First-principles data

formula & space group & case & method & result \\
\hline
theta-Al2O3 & C2/m & Hf on Al's site next to Hf on Al's site, charge +1, spin 1/2, on the Al site with 6 O at a mean 1.93 Å and the Al site with 6 O at a mean 1.93 Å, about Cs symmetry & DD-PBE0 on HSE06 geometries & total aluminum spin population 0.02 electrons; total hafnium spin population 0.69 electrons; total oxygen spin population 0.28 electrons \\
AlN & - & Ti-Zn pair (Ti_Al–Zn_Al), charge +1, spin 1/2, about Cs symmetry & HSE06 hybrid DFT & total aluminum spin population 0.00 electrons; total nitrogen spin population 0.95 electrons; total titanium spin population 0.00 electrons; total zinc spin population 0.05 electrons \\